isolated Mg adatom on TiN(111) with F adsorbed at full coverage on the would-be N sites of the next layer, non-reacted adsorption configuration by RPBE (remark: the same calculation in r2SCAN+rVV10 missed its lab check; an idealized termination) -> binding energy against the free atom (positive if bound) 0.02 eV